formula; space group; system; method; density of states within about 0.2 eV of the Fermi level [states/eV per atom]
Sc2Cu2Zn3; C2/m; (100) slab, film 8.3 angstroms in thickness; vdW-DF3-opt1; 0.806